{"formula": "rhombohedral Na3USb3Se8", "sg": "No. 166", "xc": "r2SCAN+rVV10", "6d-projected electron count per U site in the occupied bands": 2.4, "5f-projected electron count per U site in the occupied bands": 2.9, "mean energy of the filled uranium 5f states measured from the valence band edge [eV]": -0.63, "5s-projected electron count per Sb site in the occupied bands": 2.0, "mean energy of the filled antimony 5s states measured from the valence band edge [eV]": -8.38, "5p-projected electron count per Sb site in the occupied bands": 2.3}
{"formula": "orthorhombic Mg6RhPd5", "sg": "No. 65", "xc": "r2SCAN", "4d-projected electron count per Rh site in the occupied bands": 8.9, "occupied Rh 4d band centre relative to E_F [eV]": -2.15, "4d-projected electron count per Pd site in the occupied bands": 9.6, "occupied Pd 4d band centre relative to E_F [eV]": -3.35}
{"formula": "C12H24Br2CaN6O7", "sg": "C2", "xc": "r2SCAN+rVV10", "1s-projected electron count per H site in the occupied bands": 0.5, "mean energy of the filled hydrogen 1s states measured from the valence band edge [eV]": -6.70, "4p-projected electron count per Br site in the occupied bands": 5.6, "mean energy of the filled bromine 4p states measured from the valence band edge [eV]": -1.19}
{"formula": "triclinic MgZn2Mn3O8", "sg": "No. 1", "xc": "r2SCAN+U", "3d-projected electron count per Zn site in the occupied bands": 9.9, "mean energy of the filled zinc 3d states measured from the valence band edge [eV]": -5.50, "3d-projected electron count per Mn site in the occupied bands": 4.9, "mean energy of the filled manganese 3d states measured from the valence band edge [eV]": -4.22, "2p-projected electron count per O site in the occupied bands": 5.2, "mean energy of the filled oxygen 2p states measured from the valence band edge [eV]": -3.80}
{"formula": "tetragonal La2Ni4BiSb3", "sg": "No. 115", "xc": "r2SCAN", "6s-projected electron count per Bi site in the occupied bands": 1.7, "occupied Bi 6s band centre relative to E_F [eV]": -11.54, "6p-projected electron count per Bi site in the occupied bands": 3.3, "occupied Bi 6p band centre relative to E_F [eV]": -3.85, "5s-projected electron count per Sb site in the occupied bands": 1.6, "occupied Sb 5s band centre relative to E_F [eV]": -10.04}
{"formula": "tetragonal Sr2PdIn2Sn4", "sg": "No. 139", "xc": "r2SCAN", "5s-projected electron count per Sn site in the occupied bands": 1.6, "occupied Sn 5s band centre relative to E_F [eV]": -7.14, "5p-projected electron count per Sn site in the occupied bands": 2.8, "occupied Sn 5p band centre relative to E_F [eV]": -2.75}
{"formula": "monoclinic SbI2Br3Cl6", "sg": "No. 12", "xc": "r2SCAN+rVV10", "5s-projected electron count per Sb site in the occupied bands": 1.3, "mean energy of the filled antimony 5s states measured from the valence band edge [eV]": -10.40, "5p-projected electron count per Sb site in the occupied bands": 2.2, "5p-projected electron count per I site in the occupied bands": 4.4, "mean energy of the filled iodine 5p states measured from the valence band edge [eV]": -2.70, "4p-projected electron count per Br site in the occupied bands": 5.1}
{"formula": "C4H4IN3", "sg": "Cmce", "xc": "r2SCAN+rVV10", "5p-projected electron count per I site in the occupied bands": 4.9, "mean energy of the filled iodine 5p states measured from the valence band edge [eV]": -1.94}
{"formula": "tetragonal RbCo2As2", "sg": "No. 139", "xc": "r2SCAN", "4p-projected electron count per As site in the occupied bands": 3.8, "occupied As 4p band centre relative to E_F [eV]": -3.94}
{"formula": "orthorhombic CuRhVS4", "sg": "No. 74", "xc": "r2SCAN", "3p-projected electron count per S site in the occupied bands": 4.6, "occupied S 3p band centre relative to E_F [eV]": -3.77}
{"formula": "orthorhombic Tl2InAt3", "sg": "No. 71", "xc": "r2SCAN+rVV10", "6s-projected electron count per Tl site in the occupied bands": 2.0, "mean energy of the filled thallium 6s states measured from the valence band edge [eV]": -5.02, "6p-projected electron count per Tl site in the occupied bands": 1.0, "mean energy of the filled thallium 6p states measured from the valence band edge [eV]": -3.51, "5s-projected electron count per In site in the occupied bands": 1.9, "mean energy of the filled indium 5s states measured from the valence band edge [eV]": -3.33}
{"formula": "hexagonal V6BP2", "sg": "No. 189", "xc": "r2SCAN", "3d-projected electron count per V site in the occupied bands": 4.0, "occupied V 3d band centre relative to E_F [eV]": -2.06, "2p-projected electron count per B site in the occupied bands": 2.8, "occupied B 2p band centre relative to E_F [eV]": -3.33, "3p-projected electron count per P site in the occupied bands": 3.7, "occupied P 3p band centre relative to E_F [eV]": -4.97}
{"formula": "YbAc2Mg", "sg": "Fm-3m", "xc": "r2SCAN", "5d-projected electron count per Yb site in the occupied bands": 1.7, "occupied Yb 5d band centre relative to E_F [eV]": -1.45, "4f-projected electron count per Yb site in the occupied bands": 13.8, "occupied Yb 4f band centre relative to E_F [eV]": -0.40, "6d-projected electron count per Ac site in the occupied bands": 2.5, "occupied Ac 6d band centre relative to E_F [eV]": -1.10}
{"formula": "hexagonal Hf6PdIn2", "sg": "No. 189", "xc": "r2SCAN", "5d-projected electron count per Hf site in the occupied bands": 3.0, "occupied Hf 5d band centre relative to E_F [eV]": -1.60, "4d-projected electron count per Pd site in the occupied bands": 9.0, "occupied Pd 4d band centre relative to E_F [eV]": -4.44, "5s-projected electron count per In site in the occupied bands": 1.1, "occupied In 5s band centre relative to E_F [eV]": -6.11}
{"formula": "hexagonal Y3Mg3NiPt2", "sg": "No. 189", "xc": "r2SCAN", "4d-projected electron count per Y site in the occupied bands": 2.2, "occupied Y 4d band centre relative to E_F [eV]": -2.37, "3d-projected electron count per Ni site in the occupied bands": 9.1, "occupied Ni 3d band centre relative to E_F [eV]": -1.67, "5d-projected electron count per Pt site in the occupied bands": 9.1, "occupied Pt 5d band centre relative to E_F [eV]": -3.60}
{"formula": "orthorhombic LaFe2AsN", "sg": "No. 63", "xc": "r2SCAN", "4s-projected electron count per As site in the occupied bands": 1.5, "occupied As 4s band centre relative to E_F [eV]": -12.37, "4p-projected electron count per As site in the occupied bands": 3.9, "occupied As 4p band centre relative to E_F [eV]": -4.52, "2p-projected electron count per N site in the occupied bands": 4.1, "occupied N 2p band centre relative to E_F [eV]": -4.14}